DFT results

rhombohedral HgNiBr4 in R-3m, element: Ni by PBEsol+U+V (U and V by linear response) → maximum local magnetic moment (PBEsol+U+V) 1.64 μB
monoclinic CsCrBr3 in C2/c, element: Cr by PBEsol+U+V (U and V by linear response) → maximum local magnetic moment (PBEsol+U+V) 3.59 μB
cubic Cs2AgRhF6 in Fm-3m, element: Rh by PBEsol+U+V (U and V by linear response) → maximum local magnetic moment (PBEsol+U+V) 0.00 μB